Calculations on amorphous 64.8SiO2–13.6Al2O3–21.6ZrO2 (mol%) with r²SCAN with HSE06's shift (remark: a learned potential made the glass) yield a calculated optical gap E_opt from Tauc extrapolation of 5.78 eV and a n at 633 nm of 1.625.